- LaNiPt$_{3}$Ga$_{6}$ (P$\bar{6}$m2): DFT (PBEsol) near-Fermi-level density of states (DOS, window half-width ≈ 0.4 eV) 0.363 states/eV per atom, Voigt–Reuss–Hill shear modulus 48.64 GPa, aggregate Young's modulus Y (VRH) 130.9 GPa, elastic tensor component C$_{11}$ 202.5 GPa, elastic tensor component C$_{12}$ 113.0 GPa, elastic tensor component C$_{13}$ 114.8 GPa